Calculated properties

V2AlC (P63/mmc), Ga migration by the interstitial mechanism / RPBE on r2SCAN geometries (remark: not checked against measurements) / migration barrier (within the (001) plane): 0.17 eV / upper bound on the migration barrier (in all three dimensions): 6.05 eV / solution energy at the highest saddle (against bulk Ga): 3.24 eV
interstitial H in amorphous In-Si-Zn oxide (In:Si:Zn = 3:1:2), 145-atom sample no. 4 / DD-PBE0 + transition-state theory with r2SCAN prefactors (remark: a learned potential made the glass; the activation energy is too high, to judge by measurements on In-Ga-Zn oxides) / activation energy of the defect's diffusivity (charge +1, 100 to 400 °C): 1.10 eV / log10 of the diffusivity's Arrhenius prefactor in cm²/s (charge +1, 100 to 400 °C): -1.6
a shorted capacitor of polar (Pca21) Hf0.5Zr0.5O2 (001) between W(110) electrodes, 8 cation planes thick, ordered alloy, bcc W strained to fit the film, abrupt single-domain model, polarization counted from cubic fluorite, with Ta in place of the metal of the electrode's first plane at its top interface, polarized away from the top interface / LDA on r2SCAN+rVV10 geometries (remark: not checked against measurements) / shift of the top interface's electron barrier from the unmodified interface's: -0.15 eV
amorphous HfO2 with 6.7 F atoms/nm², surface Hf atom (bonded to 6 O, and to F of the adsorbate; 3.7 Å below the adsorbate-free surface's top heavy atom) beside intact adsorbed WF6, coverage 0.84 × 10¹⁴ cm⁻² / r2SCAN ΔSCF on r2SCAN+rVV10 geometries (remark: its lab check passed, but had no case like this; one small patch, and a learned potential made the glass; the surface is metastable, as it has a lower form; its calibration, in a metal, may not carry over; a bond of the surface opens; less sure for a transition metal in a compound) / core-level Hf 4f7/2 binding energy (from the vacuum level of the adsorbate-free surface, calibrated to one measured line): 22.25 eV
bare hexagonal La2O3(0001), ordered monolayer of the sulfonic acid C10H5F17O3S (R-SO3H → RSO3* + H*, R = 1H,1H,2H,2H-perfluorodecyl, H* on a surface anion) / r2SCAN+rVV10 on rev-vdW-DF2 geometries (remark: not checked against measurements; a small difference, which magnifies errors; at one density or more, includes a rearrangement of the surface) / reaction energy per added molecule (on going from 2.49 to 2.99 per nm², negative if favourable): -3.7 eV / reaction energy per added molecule (on going from 2.99 to 3.74 per nm², negative if favourable): -3.9 eV
antiparallel bilayer of H-WTe2 on HfS2 in AbC BaB stacking, stacking written from the bottom layer up, anion sites capitalized, lattice mismatch fully accommodated by strain / optB86b-vdW (remark: not checked against measurements; rough, as the gap is nearly or fully closed) / valence band maximum relative to the vacuum above: -4.901 eV / conduction band minimum relative to the vacuum above: -4.948 eV
single-layer MoS2, etch step O3(g) → O (on 1 S) + O2 (near the surface, with no covalent bond to it) (O3 breaking its O-O bond), periodic surface cell, 1.40 nm² in area / r2SCAN+rVV10 (remark: its electronic state is in doubt) / zero-point correction to the reaction energy (from the separated reactants to the product): 0.04 eV
thermal MoF5/H2/NH3 ALD of Mo2N on β-Mo2N(001) with Mo/N termination, doses: 10 Pa for 2 s then 100 Pa for 10 s then 100 Pa for 10 s, with 5 s purges / a mean-field microkinetic model on rev-vdW-DF2 (worse than guessing on published processes) (remark: this model missed its lab check; the model lacks some of a nitride's states, so a lack of growth may be false; growth from the precursor alone may be false; saturation is unsure, as dense layers rebuild the surface; by-products leave only because the model's crowding weakens their binding; self-limited growth, off the film's composition) / net Mo growth per cycle (400 °C): 0.60 atoms/nm² / net N growth per cycle (400 °C): 0.60 atoms/nm²
interstitial Cl in amorphous InGaZnO4, at a site where it rests at charge -1 as a chloride ion, with Cl bonded to Zn at 2.42 Å, Zn at 2.45 Å, Fermi level at the conduction band minimum, against ½Cl2 / DD-PBE0 (remark: a learned potential made the glass; not checked against measurements; one site in one model; includes a lasting rearrangement of the glass) / formation energy (charge -1): -1.34 eV
α-Al2O3 (R-3c), nearest-neighbor C_O–Mg_Al pair, charge -1, spin 1, about C1 symmetry, nucleus: O with 3 Al at 1.81 to 1.99 Å and 1 Mg at 2.08 Å, 2.65 Å from the atom with the most spin / PBEsol on HSE06 geometries / isotropic ¹⁷O hyperfine coupling a: -14.2 MHz / axial ¹⁷O hyperfine coupling b (A∥ = a + 2b): -5.33 MHz / quadrupole coupling eQVzz/h of ¹⁷O: 2.41 MHz / net spin on the atom (in its Voronoi cell): 0.065 electrons
nitrogen on the oxygen site near the Al2O3/GaN(0001) interface, N-face (000-1) GaN/a-Al2O3 interface 2, site 1.1 Å into the Al2O3, bonded to 3 Al / HSE06 (remark: one site in one model) / net spin moment (charge state -1): 0.00 μB / length of the N atom's shortest bond, to Al (charge state -1): 1.749 Å / intrinsic atomic orbital (IAO) charge of the N atom (charge state -1): -1.17 e
single P atom adsorbed on monolayer 1T-SnS2 / r2SCAN+rVV10 (remark: this method missed its lab check on barriers; may depend on the cell and k-mesh) / hopping diffusion barrier in the easiest direction: 0.291 eV
Co at a Ni site of the [001] Σ5 (310) symmetric tilt grain boundary in C1 (CaF2-type) NiSi2, on the most open Ni site of the GB, 1 solute/0.92 nm² / r2SCAN (remark: not checked against measurements) / segregation energy from a substitutional site in bulk NiSi2 (negative if bound): 0.54 eV
InP, point defect Si_P, charge 0, spin 1/2, about Cs symmetry, nucleus: In with 4 P at 2.56 to 2.57 Å, 6.47 Å from the atom with the most spin, mean of 2 alike / DD-PBE0 on HSE06 geometries (remark: sensitive to the k-mesh) / net spin on the atom (in its Voronoi cell): 0.008 electrons
amorphous GaZnO_x (Ga/Zn = 5/1), Zn atom (neighbours O at 1.98, 1.99, 1.99 and 2.03 Å; nearest metal Ga at 3.06 Å), non-defective cell, melt-quench realization 3 / HSE06 ΔSCF on r2SCAN geometries (remark: not checked against measurements; a learned potential made the glass) / core-level Zn 2p binding-energy shift (relative to its element's mean in the defect-free film): -0.03 eV
amorphous InZnO_x (In/Zn = 1/3), O atom (bonded to 1 In and 3 Zn at 1.95 to 2.08 Å) (the lower in coupling of 2 such), non-defective cell, melt-quench realization 5 / LAK on r2SCAN geometries (remark: such values missed their lab check; a learned potential made the glass) / quadrupole coupling C_Q of ¹⁷O: 1.50 MHz